Calculated properties

We ran ωB97M-V/SMD//B3LYP-D4 with no outer waters on [Pd(NH2OH)(OH)(H2O)2]+ (solvent: water) (square planar, singlet, ligand bound by 1 amine N, protonated at O on N; ligand, in any protonation state: hydroxylamine) and found that its intrinsic atomic orbital (IAO) charge of the Pd atom is 0.95 e, its NH2OH ligand charge (IAO) is 0.22 e, its hydroxide ligand IAO charge is -0.51 e, its IAO group charge averaged over the water ligands is 0.17 e and its net atomic charge of the most positive H from IAO population analysis is 0.447 e.

When the [Pd(OH)6]²⁻ anion in water (six-coordinate octahedral, total spin 0) is calculated with ωB97M-V/SMD//B3LYP-D4 with no outer waters, the intrinsic atomic orbital (IAO) charge of the Pd atom is 1.65 e, the average OH ligand charge (IAO) is -0.61 e and the net atomic charge of the most positive H from IAO population analysis is 0.369 e.

When [Pd(C2H3O2)(H2O)3]+ (solvent: water) (square planar, singlet, ligand bound by 1 carboxyl O; ligand, in any protonation state: acetate) is calculated with ωB97M-V/SMD//B3LYP-D4 with no outer waters, the intrinsic atomic orbital (IAO) charge of the Pd atom is 1.04 e, the intrinsic atomic orbital charge on the acetate ligand is -0.54 e, the IAO group charge averaged over the water ligands is 0.17 e and the net atomic charge of the most positive H from IAO population analysis is 0.451 e.

We ran ωB97M-V/SMD//B3LYP-D4 with no outer waters on the dication [Pd(C3H4N2)(H2O)3]²⁺ in water (square planar, singlet, ligand bound by 1 ring N, protonated at ring N; ligand, in any protonation state: pyrazole) and found that its intrinsic atomic orbital (IAO) charge of the Pd atom is 1.04 e, its intrinsic atomic orbital charge on the pyrazole ligand is 0.33 e, its IAO group charge averaged over the water ligands is 0.21 e and its net atomic charge of the most positive H from IAO population analysis is 0.457 e.

We ran ωB97M-V/SMD//B3LYP-D4 with no outer waters on aqueous [Pd(SO4)(H2O)3] (square planar, singlet, ligand bound by 1 sulfuryl O; ligand, in any protonation state: sulfate) and found that its intrinsic atomic orbital (IAO) charge of the Pd atom is 1.04 e, its SO4 ligand charge (IAO) is -1.55 e, its IAO group charge averaged over the water ligands is 0.17 e and its net atomic charge of the most positive H from IAO population analysis is 0.451 e.

We ran ωB97M-V/SMD//B3LYP-D4 with no outer waters on [Pd(C2O4)(H2O)2](aq) (square planar, singlet, ligand bound by 2 carboxyl O; ligand, in any protonation state: oxalate) and found that its intrinsic atomic orbital (IAO) charge of the Pd atom is 1.02 e, its intrinsic atomic orbital charge on the oxalate ligand is -1.38 e, its IAO group charge averaged over the water ligands is 0.18 e and its net atomic charge of the most positive H from IAO population analysis is 0.449 e.

We ran ωB97M-V/SMD//B3LYP-D4 with no outer waters on aqueous [Pd(NH3)4]²⁺ (square planar, singlet) and found that its intrinsic atomic orbital (IAO) charge of the Pd atom is 0.88 e, its mean q_IAO per NH₃ ligand is 0.28 e and its net atomic charge of the most positive H from IAO population analysis is 0.351 e.

We ran ωB97M-V/SMD//B3LYP-D4 with no outer waters on [PdCl3(H2O)]− in water (square-planar geometry, singlet state) and found that its intrinsic atomic orbital (IAO) charge of the Pd atom is 0.74 e, its mean q_IAO per Cl ligand is -0.63 e, its aqua ligand charge (IAO) is 0.15 e and its net atomic charge of the most positive H from IAO population analysis is 0.435 e.

We ran ωB97M-V/SMD//B3LYP-D4 with no outer waters on [Pd(C2H3N3)(OH)(H2O)2]+ (solvent: water) (square planar, singlet, ligand bound by 1 ring N, protonated at ring N; ligand, in any protonation state: 1,2,4-triazole) and found that its intrinsic atomic orbital (IAO) charge of the Pd atom is 0.96 e, its intrinsic atomic orbital charge on the 1,2,4-triazole ligand is 0.33 e, its IAO group charge averaged over the water ligands is 0.14 e, its hydroxide ligand IAO charge is -0.58 e and its net atomic charge of the most positive H from IAO population analysis is 0.445 e.